{"formula": "the gas-phase dissociative electron attachment e⁻ + AuS → Au⁻ + S", "xc": "B2GP-PLYP-D3(BJ)//ωB97X-D3(BJ)", "remark": "not checked against measurements; includes a large, rough spin-orbit shift", "thermodynamic threshold energy at 0 K [eV]": 0.51}
{"formula": "process TaF5(CO)(g) + e⁻ → TaF4(CO)(g) + F⁺(g) + 2e⁻", "xc": "B2GP-PLYP-D3(BJ)//ωB97X-D3(BJ)", "remark": "not checked against measurements", "thermodynamic threshold energy at 0 K [eV]": 23.39}
{"formula": "dissociative attachment of a free electron to BHI (gas phase, products BI⁻ and H)", "xc": "B2GP-PLYP-D3(BJ)//ωB97X-D3(BJ)", "remark": "not checked against measurements", "thermodynamic threshold energy at 0 K [eV]": 2.39}
{"formula": "the gas-phase dissociative ionization e⁻ + GaCl2 → GaCl + Cl⁺ + 2 e⁻", "xc": "PBE0-D3(BJ)//ωB97X-D3(BJ)", "remark": "not checked against measurements", "thermodynamic threshold energy at 0 K [eV]": 15.08}
{"formula": "process PtOF(g) + e⁻ → PtF(g) + O⁺(g) + 2e⁻", "xc": "PBE0-D3(BJ)//ωB97X-D3(BJ)", "remark": "not checked against measurements; a ground state's spin is unsure", "thermodynamic threshold energy at 0 K [eV]": 18.22}
{"formula": "the gas-phase ion-pair formation e⁻ + ZrCp(OH)2 → ZrCp(OH)⁺ + OH⁻ + e⁻", "xc": "B2GP-PLYP-D3(BJ)//ωB97X-D3(BJ)", "remark": "not checked against measurements", "thermodynamic threshold energy at 0 K [eV]": 9.52}
{"formula": "N2⁺ + Rh + 2e⁻ fragmentation channel of gas-phase Rh(N2) under electron ionization", "xc": "ωB97M-V//ωB97X-D3(BJ)", "remark": "not checked against measurements; unsure, as CCSD(T) disagrees; a ground state's spin is unsure; an atom's spin-orbit lowering may be too small", "thermodynamic threshold energy at 0 K [eV]": 16.92}
{"formula": "gas-phase ion-pair formation e⁻ + SnCl4(thf) → SnCl4⁻ + THF⁺ + e⁻", "case": "thf: tetrahydrofuran", "xc": "r2SCAN-D4//ωB97X-D3(BJ)", "remark": "not checked against measurements", "thermodynamic threshold energy at 0 K [eV]": 6.89}
{"formula": "gas-phase dissociative ionization e⁻ + InCl2(OMe) → InCl2⁺ + OCH3 + 2 e⁻", "xc": "CCSD(T)//ωB97X-D3(BJ)", "remark": "not checked against measurements", "thermodynamic threshold energy at 0 K [eV]": 11.11}
{"formula": "ion-pair process e⁻ + IrCl(CO) → [IrCl]⁻ + [CO]⁺ + e⁻ (gas phase)", "xc": "PBE0-D3(BJ)//ωB97X-D3(BJ)", "remark": "not checked against measurements; a ground state's spin is unsure", "thermodynamic threshold energy at 0 K [eV]": 14.97}
{"formula": "dissociative electron capture by gaseous GeH2(CO) to give GeH(CO) + H⁻", "xc": "r2SCAN-D4//ωB97X-D3(BJ)", "remark": "not checked against measurements", "thermodynamic threshold energy at 0 K [eV]": 1.92}
{"formula": "gas-phase ion-pair formation e⁻ + TaEtCl2 → TaCl2⁻ + C2H5⁺ + e⁻", "xc": "r2SCAN-D4//ωB97X-D3(BJ)", "remark": "not checked against measurements; a ground state's spin is unsure", "thermodynamic threshold energy at 0 K [eV]": 9.83}